Relaxed structures from a DFT study of CF3C(O)O adsorbed on Ir(111) precovered with 7.8 F per nm²

They can include metastable forms and reference structures, such as a clean host or a free molecule. Learned potentials proposed many of the starting structures, and made any amorphous part.

A slab (C2F11Ir96O2), relaxed in rev-vdW-DF2 with the first 64 atoms held:
111
Lattice="10.9144 0 0 -5.4572 9.4522 0 0 0 30" pbc="T T F"
Ir 1.364 0.788 6
Ir 4.093 0.788 6
Ir 6.822 0.788 6
Ir 9.55 0.788 6
Ir 0 3.151 6
Ir 2.729 3.151 6
Ir 5.457 3.151 6
Ir 8.186 3.151 6
Ir -1.364 5.514 6
Ir 1.364 5.514 6
Ir 4.093 5.514 6
Ir 6.822 5.514 6
Ir -2.729 7.877 6
Ir 0 7.877 6
Ir 2.729 7.877 6
Ir 5.457 7.877 6
Ir 0 0 8.228
Ir 2.729 0 8.228
Ir 5.457 0 8.228
Ir 8.186 0 8.228
Ir -1.364 2.363 8.228
Ir 1.364 2.363 8.228
Ir 4.093 2.363 8.228
Ir 6.822 2.363 8.228
Ir -2.729 4.726 8.228
Ir 0 4.726 8.228
Ir 2.729 4.726 8.228
Ir 5.457 4.726 8.228
Ir -4.093 7.089 8.228
Ir -1.364 7.089 8.228
Ir 1.364 7.089 8.228
Ir 4.093 7.089 8.228
Ir 0 1.575 10.456
Ir 2.729 1.575 10.456
Ir 5.457 1.575 10.456
Ir 8.186 1.575 10.456
Ir -1.364 3.938 10.456
Ir 1.364 3.938 10.456
Ir 4.093 3.938 10.456
Ir 6.822 3.938 10.456
Ir -2.729 6.301 10.456
Ir 0 6.301 10.456
Ir 2.729 6.301 10.456
Ir 5.457 6.301 10.456
Ir -4.093 8.665 10.456
Ir -1.364 8.665 10.456
Ir 1.364 8.665 10.456
Ir 4.093 8.665 10.456
Ir 1.364 0.788 12.684
Ir 4.093 0.788 12.684
Ir 6.822 0.788 12.684
Ir 9.55 0.788 12.684
Ir 0 3.151 12.684
Ir 2.729 3.151 12.684
Ir 5.457 3.151 12.684
Ir 8.186 3.151 12.684
Ir -1.364 5.514 12.684
Ir 1.364 5.514 12.684
Ir 4.093 5.514 12.684
Ir 6.822 5.514 12.684
Ir -2.729 7.877 12.684
Ir 0 7.877 12.684
Ir 2.729 7.877 12.684
Ir 5.457 7.877 12.684
Ir 2.715 0.007 14.924
Ir 5.482 0.01 14.926
Ir 9.54 2.344 14.886
Ir 1.382 2.353 14.891
Ir 6.807 2.354 14.931
Ir 0.012 4.722 14.855
Ir 2.758 4.738 14.933
Ir 8.167 4.712 14.88
Ir -1.364 7.094 14.861
Ir 1.394 7.1 14.929
Ir 6.807 7.089 14.933
Ir 5.455 9.428 14.939
Ir 4.097 2.361 14.953
Ir 5.46 4.727 14.963
Ir 4.099 7.088 14.981
Ir 2.74 9.445 14.965
Ir -0.005 1.625 17.048
Ir -1.318 3.959 17.038
Ir 1.313 3.95 17.043
Ir -2.666 6.282 17.044
Ir -0.031 6.278 17.047
Ir -1.358 8.606 17.04
Ir 5.44 1.549 17.092
Ir 2.695 1.579 17.095
Ir 8.225 1.611 17.118
Ir 4.084 3.934 17.106
Ir 6.885 3.941 17.11
Ir 2.699 6.282 17.116
Ir 5.505 6.288 17.12
Ir 1.345 8.646 17.11
Ir -4.056 8.656 17.109
Ir 4.111 8.694 17.127
F 5.386 1.499 19.017
F 2.616 1.616 19.012
F 4.082 3.927 19.011
F 2.657 6.249 19.025
F 5.537 6.27 19.024
F -4.007 8.639 19.025
F 1.308 8.635 19.025
F 4.124 8.727 19.03
O 8.129 1.793 19.17
O 6.988 3.766 19.163
C 7.503 2.749 19.715
C 7.454 2.725 21.27
F 7.453 1.471 21.721
F 6.375 3.368 21.717
F 8.565 3.357 21.719

A slab (C2F11Ir96O2), relaxed in rev-vdW-DF2 with the first 64 atoms held:
111
Lattice="10.9144 0 0 -5.4572 9.4522 0 0 0 30" pbc="T T F"
Ir 1.364 0.788 6
Ir 4.093 0.788 6
Ir 6.822 0.788 6
Ir 9.55 0.788 6
Ir 0 3.151 6
Ir 2.729 3.151 6
Ir 5.457 3.151 6
Ir 8.186 3.151 6
Ir -1.364 5.514 6
Ir 1.364 5.514 6
Ir 4.093 5.514 6
Ir 6.822 5.514 6
Ir -2.729 7.877 6
Ir 0 7.877 6
Ir 2.729 7.877 6
Ir 5.457 7.877 6
Ir 0 0 8.228
Ir 2.729 0 8.228
Ir 5.457 0 8.228
Ir 8.186 0 8.228
Ir -1.364 2.363 8.228
Ir 1.364 2.363 8.228
Ir 4.093 2.363 8.228
Ir 6.822 2.363 8.228
Ir -2.729 4.726 8.228
Ir 0 4.726 8.228
Ir 2.729 4.726 8.228
Ir 5.457 4.726 8.228
Ir -4.093 7.089 8.228
Ir -1.364 7.089 8.228
Ir 1.364 7.089 8.228
Ir 4.093 7.089 8.228
Ir 0 1.575 10.456
Ir 2.729 1.575 10.456
Ir 5.457 1.575 10.456
Ir 8.186 1.575 10.456
Ir -1.364 3.938 10.456
Ir 1.364 3.938 10.456
Ir 4.093 3.938 10.456
Ir 6.822 3.938 10.456
Ir -2.729 6.301 10.456
Ir 0 6.301 10.456
Ir 2.729 6.301 10.456
Ir 5.457 6.301 10.456
Ir -4.093 8.665 10.456
Ir -1.364 8.665 10.456
Ir 1.364 8.665 10.456
Ir 4.093 8.665 10.456
Ir 1.364 0.788 12.684
Ir 4.093 0.788 12.684
Ir 6.822 0.788 12.684
Ir 9.55 0.788 12.684
Ir 0 3.151 12.684
Ir 2.729 3.151 12.684
Ir 5.457 3.151 12.684
Ir 8.186 3.151 12.684
Ir -1.364 5.514 12.684
Ir 1.364 5.514 12.684
Ir 4.093 5.514 12.684
Ir 6.822 5.514 12.684
Ir -2.729 7.877 12.684
Ir 0 7.877 12.684
Ir 2.729 7.877 12.684
Ir 5.457 7.877 12.684
Ir 8.171 0.009 14.921
Ir 4.12 2.347 14.902
Ir 1.368 2.357 14.863
Ir 9.532 2.372 14.924
Ir -0.017 4.736 14.923
Ir 2.735 4.725 14.863
Ir 5.484 4.729 14.935
Ir -4.068 7.075 14.937
Ir 1.348 7.1 14.924
Ir 4.11 7.079 14.881
Ir -5.44 9.442 14.881
Ir -2.717 9.427 14.934
Ir 5.455 -0.001 14.967
Ir 6.821 2.365 14.967
Ir -2.726 4.723 14.968
Ir -1.36 7.088 14.968
Ir 0.042 1.566 17.041
Ir 1.411 3.911 17.045
Ir 2.758 6.27 17.041
Ir 4.1 8.66 17.021
Ir 2.693 1.609 17.055
Ir 5.419 1.597 17.112
Ir 8.223 1.554 17.102
Ir -1.317 3.908 17.102
Ir 6.794 3.946 17.117
Ir 4.046 3.952 17.055
Ir -2.715 6.294 17.107
Ir 0.049 6.276 17.102
Ir 5.422 6.321 17.124
Ir 1.401 8.643 17.102
Ir -4.128 8.685 17.124
Ir -1.385 8.685 17.117
F 8.283 1.515 19.013
F 5.371 1.625 19.022
F -1.253 3.868 19.012
F 6.769 3.959 19.022
F 0.117 6.241 19.012
F -2.673 6.269 19.023
F 1.464 8.611 19.013
F -1.41 8.699 19.023
O 5.502 6.533 19.183
O -4.272 8.51 19.184
C 6.116 7.496 19.73
C 6.133 7.479 21.286
F 6.213 6.227 21.741
F 4.972 8.03 21.71
F -3.76 8.197 21.757

A slab (C2F11Ir96O2), relaxed in rev-vdW-DF2 with the first 64 atoms held:
111
Lattice="10.9144 0 0 -5.4572 9.4522 0 0 0 30" pbc="T T F"
Ir 1.364 0.788 6
Ir 4.093 0.788 6
Ir 6.822 0.788 6
Ir 9.55 0.788 6
Ir 0 3.151 6
Ir 2.729 3.151 6
Ir 5.457 3.151 6
Ir 8.186 3.151 6
Ir -1.364 5.514 6
Ir 1.364 5.514 6
Ir 4.093 5.514 6
Ir 6.822 5.514 6
Ir -2.729 7.877 6
Ir 0 7.877 6
Ir 2.729 7.877 6
Ir 5.457 7.877 6
Ir 0 0 8.228
Ir 2.729 0 8.228
Ir 5.457 0 8.228
Ir 8.186 0 8.228
Ir -1.364 2.363 8.228
Ir 1.364 2.363 8.228
Ir 4.093 2.363 8.228
Ir 6.822 2.363 8.228
Ir -2.729 4.726 8.228
Ir 0 4.726 8.228
Ir 2.729 4.726 8.228
Ir 5.457 4.726 8.228
Ir -4.093 7.089 8.228
Ir -1.364 7.089 8.228
Ir 1.364 7.089 8.228
Ir 4.093 7.089 8.228
Ir 0 1.575 10.456
Ir 2.729 1.575 10.456
Ir 5.457 1.575 10.456
Ir 8.186 1.575 10.456
Ir -1.364 3.938 10.456
Ir 1.364 3.938 10.456
Ir 4.093 3.938 10.456
Ir 6.822 3.938 10.456
Ir -2.729 6.301 10.456
Ir 0 6.301 10.456
Ir 2.729 6.301 10.456
Ir 5.457 6.301 10.456
Ir -4.093 8.665 10.456
Ir -1.364 8.665 10.456
Ir 1.364 8.665 10.456
Ir 4.093 8.665 10.456
Ir 1.364 0.788 12.684
Ir 4.093 0.788 12.684
Ir 6.822 0.788 12.684
Ir 9.55 0.788 12.684
Ir 0 3.151 12.684
Ir 2.729 3.151 12.684
Ir 5.457 3.151 12.684
Ir 8.186 3.151 12.684
Ir -1.364 5.514 12.684
Ir 1.364 5.514 12.684
Ir 4.093 5.514 12.684
Ir 6.822 5.514 12.684
Ir -2.729 7.877 12.684
Ir 0 7.877 12.684
Ir 2.729 7.877 12.684
Ir 5.457 7.877 12.684
Ir 8.173 0.007 14.926
Ir 10.912 0.001 14.861
Ir 1.371 2.385 14.887
Ir 4.117 2.358 14.887
Ir 9.537 2.373 14.931
Ir 2.718 4.734 14.927
Ir 5.482 4.727 14.934
Ir 8.192 4.705 14.942
Ir -1.342 7.089 14.932
Ir 4.091 7.06 14.924
Ir 6.819 7.074 14.894
Ir -2.705 9.436 14.876
Ir 0.022 9.442 14.931
Ir 6.827 2.361 14.964
Ir -0.004 4.728 14.961
Ir 1.373 7.086 14.959
Ir 0.038 1.526 17.044
Ir 2.707 1.565 17.03
Ir 4.089 3.901 17.046
Ir -2.739 6.34 17.049
Ir -4.092 8.682 17.045
Ir 4.153 8.68 17.041
Ir 5.413 1.576 17.116
Ir 8.227 1.551 17.11
Ir -1.359 3.931 17.111
Ir 1.388 3.892 17.104
Ir 6.807 3.94 17.124
Ir -0.021 6.31 17.109
Ir 2.759 6.284 17.1
Ir 5.483 6.322 17.11
Ir -1.405 8.686 17.122
Ir 1.402 8.661 17.095
F 8.253 1.526 19.026
F 1.432 3.809 19.027
F -1.355 3.926 19.017
F 6.788 3.936 19.035
F -0.053 6.324 19.017
F 2.791 6.263 19.008
F 5.526 6.384 19.037
F 1.466 8.637 19.02
O 5.3 1.406 19.17
O -1.298 8.883 19.182
C 4.782 0.392 19.723
C 4.825 0.37 21.278
F 3.673 0.923 21.723
F 5.856 1.082 21.733
F -0.549 8.568 21.726
